First-principles data

compound; space group; system; functional; remark; result
Ag3Al; C2/c, #15; -; DFT (LDA); -; density of states within about 0.2 eV of the Fermi level 0.271 states/eV per atom
LaYLu2O6; Pmn21; -; DFT (LDA); doubtful: it includes the strain energy of another functional's geometry; energy of formation -3.82 eV/atom
YCuO3; Pnma, #62; -; DFT (r2SCAN); -; energy of formation -2.28 eV/atom
Ti2STe3; Pm, #6; Bi_Te defect (site 2 of 3), 1/12 substitution; vdW-DF-cx; -; density of states within about 0.4 eV of the Fermi level 0.508 states/eV per atom
Ru2BiO6; P-31m; (11-20) surface, 7.8 Å film; BLYP; -; work function 4.97 eV
NaCrSe2 (11-20) surface; R3m, #160; 5.6 Å slab; DFT (r2SCAN); -; "mean distance to the nearest neighbour 2.563 Å; distance between the film's outermost nuclei 4.112 Å; shortest distance between two atoms 2.422 Å"
Ta4V2Si5; C2/c, #15; -; hybrid DFT (HSE06); -; density of states within about 0.4 eV of the Fermi level 0.406 states/eV per atom
Ta2RuNi5; Cmmm, #65; -; r2SCAN+rVV10; -; volume 12.3 Å³/atom